SevenNet-l3i5 (machine-learned potential) gives Al2BiLaO6 [Fm-3m, No. 225] a bulk modulus of 191 GPa. SevenNet-0 (machine-learned potential) gives VFeNi6 [Cmmm] a bulk modulus of 164 GPa.